Computed values

Sn5SiGe6 (P31m), +2% biaxial strain in the (0001) plane, other dimensions held by r2SCAN => total energy per atom referenced to zero strain 9.628 meV/atom, average in-plane stress (σ_xx + σ_yy)/2 (tensile > 0) 2.636 GPa
WTiNb2O8 (Pm, No. 6), uniaxially strained by -0.5% along [001] by PET-OMat-S (machine-learned potential) => total energy per atom referenced to zero strain 0.137 meV/atom, uniaxial tensile stress (negative in compression) -0.716 GPa
tetragonal CsAuCl3 perovskite, uniaxially strained by +2.4% along [001] by PBE => total energy per atom referenced to zero strain 1.191 meV/atom, uniaxial tensile stress (negative in compression) 0.468 GPa
Mg7PbSe6Te2 (Amm2, No. 38), uniaxially strained by +2.4% along [001] by PET-MAD-S 1.6 (machine-learned potential) => total energy per atom referenced to zero strain 1.360 meV/atom, uniaxial tensile stress (negative in compression) 0.624 GPa
SiPBr (Ima2, No. 46), uniaxially strained by +1% along [001] by LDA (remark: doubtful: it relaxed to a cell whose proportions differ from the given one's by over 8%) => total energy per atom referenced to zero strain 0.105 meV/atom, uniaxial tensile stress (negative in compression) 0.139 GPa
ordered Co2Hf0.5Zr0.5Si2 (Cmmm, No. 65), uniaxially strained by -3% along [010] by MACE-MPA-0 (machine-learned potential) => total energy per atom referenced to zero strain 6.916 meV/atom, uniaxial tensile stress (negative in compression) -5.472 GPa
ordered Ge0.75Si0.25 (R3m, No. 160), under biaxial strain of -2.25% in the (0001) plane, other dimensions fixed by Tersoff (force field) => total energy per atom referenced to zero strain 15.16 meV/atom, average in-plane stress (σ_xx + σ_yy)/2 (tensile > 0) -5.160 GPa
hcp Mg (P63/mmc, No. 194), uniaxially strained by +2.25% along [11-20] by LAK (remark: doubtful) => total energy per atom referenced to zero strain 0.051 meV/atom
ordered W0.25Mo0.75SSe (Pm, No. 6), (001) in-plane biaxial strain of -2% by PET-OMAD-S+D3(BJ) (machine-learned potential) => total energy per atom referenced to zero strain 12.05 meV/atom, average in-plane stress (σ_xx + σ_yy)/2 (tensile > 0) -5.657 GPa
HfNbCN (R3m, No. 160), uniaxially strained by +1.5% along [1-100] by CHGNet 0.3.0 (machine-learned potential) => total energy per atom referenced to zero strain 1.359 meV/atom, uniaxial tensile stress (negative in compression) 2.484 GPa
delafossite PdCoO2 (R-3m), +2% biaxial strain in the (0001) plane, other dimensions held by PET-OMAD-S (machine-learned potential) => total energy per atom referenced to zero strain 11.30 meV/atom, average in-plane stress (σ_xx + σ_yy)/2 (tensile > 0) 8.546 GPa
TaTiC2 (P4/mmm, No. 123), uniaxially strained by +1.6% along [100] by PET-OMat-S (machine-learned potential) => total energy per atom referenced to zero strain 3.626 meV/atom, uniaxial tensile stress (negative in compression) 6.785 GPa
Na3Cl2I (P-3m1, No. 164), (0001) in-plane biaxial strain of +2.4% by LDA => total energy per atom referenced to zero strain 3.185 meV/atom, average in-plane stress (σ_xx + σ_yy)/2 (tensile > 0) 0.949 GPa
ordered CoGe0.25Si0.75 (R3, No. 146), +2% strain along the [11-20] axis, no transverse cell relaxation by GFN1-xTB (tight binding) => total energy per atom referenced to zero strain 3.956 meV/atom, uniaxial tensile stress (negative in compression) 5.308 GPa
HfZrVRe3 (P63mc, No. 186), (0001) in-plane biaxial strain of +1.5% by PET-OMat-S (machine-learned potential) => total energy per atom referenced to zero strain 9.212 meV/atom, average in-plane stress (σ_xx + σ_yy)/2 (tensile > 0) 5.659 GPa
KZnP (P63/mmc, No. 194), (0001) in-plane biaxial strain of -1% by revPBE => total energy per atom referenced to zero strain 2.258 meV/atom, average in-plane stress (σ_xx + σ_yy)/2 (tensile > 0) -1.343 GPa
ordered CuGa0.5In0.5Se2 (I-4, No. 82), (001) in-plane biaxial strain of +2.4% by PBE (remark: doubtful: it includes the strain energy of another functional's geometry) => total energy per atom referenced to zero strain -5.185 meV/atom
PbGe3Se4 (Cm, No. 8), (010) in-plane biaxial strain of +1% by PBEsol => total energy per atom referenced to zero strain 1.232 meV/atom, average in-plane stress (σ_xx + σ_yy)/2 (tensile > 0) 0.872 GPa
ZnGaPS (R3m, No. 160), (0001) in-plane biaxial strain of -1% by PBEsol => total energy per atom referenced to zero strain 2.419 meV/atom, average in-plane stress (σ_xx + σ_yy)/2 (tensile > 0) -1.842 GPa
ordered Sc0.75In0.25N (C2/m, No. 12), under biaxial strain of +2% in the (001) plane, other dimensions fixed by LDA => total energy per atom referenced to zero strain 13.93 meV/atom, average in-plane stress (σ_xx + σ_yy)/2 (tensile > 0) 9.415 GPa
ordered Sc0.75Al0.25N (P21/m, No. 11), (001) in-plane biaxial strain of -2.4% by r2SCAN => total energy per atom referenced to zero strain 22.11 meV/atom, average in-plane stress (σ_xx + σ_yy)/2 (tensile > 0) -13.99 GPa
TiVO4 (Pc), +3% biaxial strain in the (010) plane by PET-OMat-S (machine-learned potential) => total energy per atom referenced to zero strain 15.91 meV/atom, average in-plane stress (σ_xx + σ_yy)/2 (tensile > 0) 7.828 GPa
CaCd2P2 (P-3m1, No. 164), (0001) in-plane biaxial strain of +1% by PET-OMat-S (machine-learned potential) => total energy per atom referenced to zero strain 1.803 meV/atom, average in-plane stress (σ_xx + σ_yy)/2 (tensile > 0) 1.254 GPa
ordered Hf0.75Zr0.25N (R-3m, No. 166), (10-10) in-plane biaxial strain of +3% by SevenNet-l3i5 (machine-learned potential) => total energy per atom referenced to zero strain 26.45 meV/atom, average in-plane stress (σ_xx + σ_yy)/2 (tensile > 0) 11.70 GPa
Li2MnFeO4 (P2, No. 3), under biaxial strain of -1.5% in the (001) plane, other dimensions fixed by PET-OMat-S (machine-learned potential) => total energy per atom referenced to zero strain 3.808 meV/atom, average in-plane stress (σ_xx + σ_yy)/2 (tensile > 0) -4.458 GPa
Ta4Ru2C3N3 (P-62m, No. 189), under biaxial strain of +3% in the (10-10) plane, other dimensions fixed by PBEsol => total energy per atom referenced to zero strain 44.49 meV/atom, average in-plane stress (σ_xx + σ_yy)/2 (tensile > 0) 20.74 GPa
ZrSnO4 (P-3m1, No. 164), (0001) in-plane biaxial strain of +0.75% by LDA => total energy per atom referenced to zero strain 1.936 meV/atom, average in-plane stress (σ_xx + σ_yy)/2 (tensile > 0) 3.141 GPa
4H-Ge (P63/mmc), +5.4% shear strain between [1-100] and [11-20] by GFN1-xTB (tight binding) => total energy per atom referenced to zero strain 7.010 meV/atom, tangential stress 1.629 GPa
SnGe2Se3 (P-3m1, No. 164), (0001) in-plane biaxial strain of +3% by AM05 => total energy per atom referenced to zero strain 12.14 meV/atom, average in-plane stress (σ_xx + σ_yy)/2 (tensile > 0) 2.747 GPa
Ca2SrP2O8 (R-3m, No. 166), uniaxially strained by +3.6% along [0001] by PBEsol => total energy per atom referenced to zero strain 7.774 meV/atom, uniaxial tensile stress (negative in compression) 5.756 GPa
CaTiSiO5 (C2/c, No. 15), (100) in-plane biaxial strain of +1.5% by rigid-ion Morse (force field) => total energy per atom referenced to zero strain 5.125 meV/atom, average in-plane stress (σ_xx + σ_yy)/2 (tensile > 0) 4.544 GPa
LiPS3 (C2/m), +2% uniaxial strain along [010] by PBE => total energy per atom referenced to zero strain 0.332 meV/atom, uniaxial tensile stress (negative in compression) 0.363 GPa